DFT results

r2SCAN+rVV10 predicts that the reaction O-AlMe2* + N2O → O-AlMe(OMe)* + N2 (oxidant's insertion; following O-H* + AlMe3 → O-AlMe2* + CH4; the grafted Al is bonded to one O and one OH of the surface) on hydroxylated (101) surface of α-cristobalite SiO2, 4.9 OH nm⁻², all single silanols (1.63 nm² cell) has a Al-O distance at the transition state (a bond that the reaction forms) of 1.91 Å, a C-O distance at the transition state (a bond that the reaction forms) of 2.24 Å, a Al-C distance at the transition state (a bond that the reaction breaks) of 2.11 Å, a O-N distance at the transition state (a bond that the reaction breaks) of 1.50 Å and a lower bound on the transition state's imaginary frequency of 754 cm-1.